Calculated properties

hybrid DFT (HSE06) run on rhombohedral ordered Sr₂PI₀.₅Br₀.₅ (space group R-3m, #166) finished: computed energy gap = 2.25 eV